DFT results

Crystal & System & Theory & Remark & log10 of the reverse rate constant in s⁻¹ at 300 °C, per site at unit coverages \\
\hline
MoF2* → MoF* + F* on Mo(110) already carrying 10.7 × 10¹⁴ C adatoms/cm² & 1.12 nm² of surface per periodic cell & harmonic transition-state theory on optB88-vdW//rev-vdW-DF2 & the same calculation in rev-vdW-DF2 missed its lab check on clean surfaces' barriers; the surface itself rearranges; the layer rearranges into a lower form than its reference; the layer has a lower arrangement that the search missed; the layer rearranges into a higher form than its reference, and a lower one may exist; may include a further rebuilding of the surface; the saddle is mainly another motion than the bond's breaking & 11.5 \\